With DFT-PBEsol, we obtain for CCuNb2S2 in #156 ((11-20) biaxial strain, ε = -1%) a cell volume per atom of 14 A^3/atom.

Calculations on AgGaHg2S4 in #121 with optPBE-vdW yield a cell volume per atom of 25 A^3/atom.

Calculations on C2H3AgClN in #11 with r2SCAN+D3(BJ) yield a formation energy per atom of -0.1 eV atom⁻¹.

Calculations on La2Pt4ZnAg3 in C222 (-2% biaxial strain in the (100) plane) with r2SCAN+SOC yield a cell volume per atom of 20 A^3/atom.

Calculations on monoclinic WO3 in P21/c with hybrid DFT (HSE06) (remark: doubtful: this method may have relaxed the cell to another structure than the given one; without LO-TO splitting) yield a highest optical phonon frequency at Γ of 1113 cm^-1.

With PBEsol+DMFT, we obtain for CoPtSe4 in #10 (+3% strain along the [010] axis, no transverse cell relaxation) a largest lasting magnetic moment of any d shell in the paramagnetic regime of 0.092 μ_B, a max. d-shell μ_inst of 1.350 μ_B and a m*/m_band of 1.130.

Calculations on Ag2Ga2GeO6 in #12 with DFT-PBEsol yield a bulk modulus of 121 GPa.

Calculations on Hf2Rh9V in #164 with r2SCAN+SOC yield a cell volume per atom of 14 A^3/atom.